{"compound": "WMo", "space_group": "P4/nmm", "method": "GGA-PBE", "density of states within about 0.2 eV of the Fermi level [states/eV per atom]": 0.516, "mean Fermi velocity [10⁵ m/s]": 5.158}
{"compound": "B2 CsCl", "method": "HSE", "calculated smallest direct gap [eV]": 6.585, "experimental value": "band gap = 8.2 eV"}